InAl2N3 (space group Imm2) by GAM → volume per atom 12 Å³ per atom
AlInWO₆ (space group P312), +2% biaxial strain in the (10-10) plane by DFT (r2SCAN) → volume per atom 11 Å³ per atom